Crystal & System & Functional & Remark & Electron Fermi energy (EF − Ec) from the unperturbed host band structure at the same carrier concentration [eV] & Rigid-band density of states at the Fermi level of the undoped host at the same electron concentration [per eV per cm³] \\
\hline
AlN (space group P6_3mc) doped with 6.7×10²⁰ cm⁻³ of O replacing 1.39% of the N atoms & periodically repeated neutral dopants, lattice constants fixed at the undoped r2SCAN values, no SOC & TASK on r2SCAN geometries & not checked against measurements & 0.718 & 2.6e+21 \\